At the DFT (r2SCAN) level, Zr3ReOsSi2 (I41md) shows a strain at the best match to diamond(001) that keeps its symmetry of 0.5 %, a smallest cell that fits diamond(001) within 2% of 13 Å², a strain at the best simple match to diamond(001) that keeps its symmetry of 0.5 % and a strain at the best simple match to diamond(001) of 0.5 %.